1. Ba2 O6 Pb1 Zr1 (#225): LDA (VWN) (remark: doubtful: it includes the strain energy of another functional's geometry) mixing enthalpy with respect to Pm-3m BaZrO3 and Pm-3m BaPbO3 -21.69 meV atom⁻¹